Computed values

With r²SCAN+rVV10, we obtain for tetragonal K₂NaNbSe₄ (I4̄2m) a conduction-band effective mass of 1.00 m0. With r2SCAN meta-GGA, we obtain for orthorhombic YScCo₂Al (Imm2) a DOS(E_F) of 0.77 per eV per atom. With r²SCAN+rVV10, we obtain for triclinic C₁₂H₁₇ClN₄O (P1̄) an electric field gradient V_zz at O of -16.7 ×10²¹ V/m², an EFG asymmetry parameter η at the O site of 0.07, an absolute value of the nuclear quadrupole coupling constant of oxygen of 10.3 MHz, a highest-frequency O NQR line of 3.10 MHz, an electric field gradient V_zz at Cl of 34.6 ×10²¹ V/m² and an EFG asymmetry parameter η at the Cl site of 0.18. Calculations on tetragonal Zr₂VZnN (P4/mmm) with r2SCAN meta-GGA yield an electric field gradient V_zz at Zr of -12.2 ×10²¹ V/m², an EFG asymmetry parameter η at the Zr site of 0.48, an absolute value of the nuclear quadrupole coupling constant of zirconium of 52.0 MHz, a highest-frequency Zr NQR line of 15.0 MHz, an electric field gradient V_zz at V of -11.8 ×10²¹ V/m² and an EFG asymmetry parameter η at the V site of 0.00.